Calculated properties

Formula & System & Theory & Remark & Reaction energy of ligand uptake [eV] \\
\hline
α-AlF3 (11-20) & reaction Al(CO)* + CO(g) → Al(CO)2* at a top Al atom (originally bonded to 5 F), A = 1.39 nm² per surface cell & rev-vdW-DF2//r2SCAN+rVV10 & not checked against measurements; a state may be metastable & 0.11 \\
F-terminated m-HfO2(-111) (18.3 F nm⁻²) & reaction Hf* + F* + iPrOH(g) → Hf(OiPr)* + HF(g) at a top Hf atom (originally bonded to 6 F; already out on the surface, 6.3 Å from its lattice site), rebuilt surface structure, A_cell = 1.31 nm² & RPBE//r2SCAN+rVV10 & not checked against measurements; a state may be metastable; the surface has many rebuilt forms, and lower ones may exist; the surface is metastable, as it has a lower form & 1.53 \\
(10-10) LaCl3 & reaction La* + PEt3(g) → La(PEt3)* at a top La atom (originally bonded to 8 Cl), A = 1.96 nm² per surface cell & ωB97M-V//r2SCAN+rVV10 & not checked against measurements & -1.43 \\
(001) SnF4 & reaction Sn* + CO(g) → Sn(CO)* at a top Sn atom (originally bonded to 6 F), A = 1.65 nm² per surface cell & ωB97M-V//r2SCAN+rVV10 & not checked against measurements; a state may be metastable & 0.34 \\
clean bixbyite In2O3(111) & reaction In(OCH3)* + CH3OH(g) → In(OCH3)2* + H* (on O) at a top In atom (originally bonded to 5 O), A = 1.78 nm² per surface cell & ωB97M-V//r2SCAN+rVV10 & not checked against measurements; a state may be metastable & -0.95 \\
fluorinated rutile SnO2(110) surface with F coverage of 9.3 nm⁻² & reaction Sn(C2H5)2* + F* + C2H6(g) → Sn(C2H5)3* + HF(g) at a top Sn atom (originally bonded to 5 O and 1 F), A = 1.29 nm² per surface cell & rev-vdW-DF2//r2SCAN+rVV10 & not checked against measurements; a state may be metastable; sensitive to the slab's thickness & 1.57 \\
amorphous ZrF4 & reaction Zr(NMe2)* + F* + HNMe2(g) → Zr(NMe2)2* + HF(g) at a top Zr atom (originally bonded to 6 F), A = 1.39 nm² per surface cell & r2SCAN+rVV10 & not checked against measurements; a state may be metastable; one site of one small amorphous model & 1.15 \\
(010) YF3 & reaction YI2* + F* + SiI4(g) → YI3* + SiFI3(g) at a top Y atom (originally bonded to 8 F), A = 1.66 nm² per surface cell & HSE06-D3(BJ)//r2SCAN+rVV10 & not checked against measurements & -0.39 \\
GaF3(01-12) (6-fold coordinated site) & reaction Ga(OCH3)2* + F* + CH3OH(g) → Ga(OCH3)3* + HF(g) at a top Ga atom (originally bonded to 6 F), A = 2.01 nm² per surface cell & RPBE//r2SCAN+rVV10 & not checked against measurements; a state may be metastable & 0.83 \\
amorphous SiO2 bearing 1.4 free OH groups per nm² & reaction Si(Me2amd)* + H(Me2amd)(g) → Si(Me2amd)2* + H* (on O) (Me2amd = N,N'-dimethylacetamidinate) at a top Si atom (originally bonded to 4 O), A = 1.45 nm² per surface cell & ωB97M-V//r2SCAN+rVV10 & not checked against measurements; a state may be metastable; another Si also takes a fifth neighbour, which the equation doesn't show; one patch of a glass that a learned potential made; the site is in a strained three-membered ring; the surface is metastable, as it has a lower form & -0.07 \\
anatase TiO2(101) after fluorination to 10.3 F nm⁻² & reaction Ti(NMe2)* + F* + HNMe2(g) → Ti(NMe2)2* + HF(g) at a top Ti atom (originally bonded to 4 O and 2 F), A = 1.16 nm² per surface cell & rev-vdW-DF2//r2SCAN+rVV10 & not checked against measurements; a state may be metastable & 1.14 \\
amorphous HfF4 & reaction Hf(Me2amd)* + F* + H(Me2amd)(g) → Hf(Me2amd)2* + HF(g) (Me2amd = N,N'-dimethylacetamidinate) at a top Hf atom (originally bonded to 6 F), A = 1.39 nm² per surface cell & RPBE//r2SCAN+rVV10 & not checked against measurements; a state may be metastable; one site of one small amorphous model & 2.27 \\
(110) ZnF2 & reaction Zn* + F* + CF3COOH(g) → Zn(CF3COO)* + HF(g) at a top Zn atom (originally bonded to 5 F), A = 1.65 nm² per surface cell & rev-vdW-DF2//r2SCAN+rVV10 & not checked against measurements & -0.52 \\
CoF2(110) & reaction Co(acac)* + F* + Hacac(g) → Co(acac)2* + HF(g) at a top Co atom (originally bonded to 5 F), 1.25 nm² cell & rev-vdW-DF2//r2SCAN+rVV10 & not checked against measurements; crowded by its periodic images; its electronic state is in doubt & 0.55 \\
(-111) HfF4 & reaction Hf(C2H5)3* + F* + C2H6(g) → Hf(C2H5)4* + HF(g) at a top Hf atom (originally bonded to 6 F), A = 1.78 nm² per surface cell & rev-vdW-DF2//r2SCAN+rVV10 & not checked against measurements & 2.97 \\